1. (11-20) TlCdAsBr6 surface in P312, 10.4 Å thick film: DFT-PBEsol conduction band minimum below the vacuum level 3.7 eV
2. LaFe3Ge2 in P63/mmc, In at the Ge position, 1 out of 12: DFT-PBEsol length of lattice vector a 4.013 Å, c-axis lattice parameter 14.07 Å, average distance from the dopant site to its 4 nearest neighbors 2.557 Å, ΔV/V (per-atom volumes) 1.595 %
3. H4NI in P4/nmm, two-dimensional (2D) nanosheet, 1 ML: rVV10 energy of cleavage 0.3 J m⁻²
4. WO2Cl2 in Cc, two-dimensional (2D) nanosheet, 1 ML: r2SCAN+rVV10 ionisation energy 8.4 eV
5. CsKCdSn in Amm2, neutral Cs vacancy, 32-atom cell, from the pure elements: PET-OMat-S (machine-learned potential) ΔE_f 0.7 eV
6. antifluorite Li2S in Fm-3m, (110) surface, 4.0 Å film: DFT-r2SCAN distance between the top and bottom atomic planes of the slab 1.774 Å
7. Hf3Rh2CuGaAl2 in Cm: DFT-HSE06 density of states N(E) averaged over approximately E_F ± 0.4 eV 0.246 states/eV per atom
8. (100) PdAg3 surface in Pmmn, 9.3 Å thick film: DFT-PBEsol electron work function 4.8 eV